Computed values

spinel CdAl2S4 by HSE06 → theoretical widest DOS gap near the Fermi level EF 3.546 eV, theoretical energy gap between occupied and unoccupied states 3.546 eV [lab value: CdAl2S4 (tetragonal, I-4): band gap = 4.2 eV (approximate)]
Ag3In2BiO6 in C2/m by PBE+D3 → mean atomic volume 16.4 A^3/atom